1. amorphous InGaZnO4, Ga atom (bonded to 6 O; 2.54 Å from the defect) at interstitial H (charge -1; as a hydroxyl; nearest metals Ga at 2.4 Å, Ga at 2.5 Å, Ga at 2.7 Å, In at 2.8 Å and Ga at 2.9 Å): r2SCAN meta-GGA (remark: not checked against measurements; a learned potential made the glass; it may ionize in a larger cell; metals trap two of the electrons, and in HSE06 such forms are almost never as stable as charge +1; without the cell's charged background, about 0.2 eV higher per unit of positive charge; with the core hole its sign may differ) initial-state chemical shift of the Ga 1s binding energy from its mean in the defect-free film -0.23 eV, Ga 1s binding energy shift in the initial-state approximation, relative to the same atom without the defect 0.24 eV